With r2SCAN+SOC, we obtain for CdPbSe<sub>2</sub> (cadmium lead selenide) in P-4m2, No. 115 a theoretical smallest direct gap of 1.227 eV.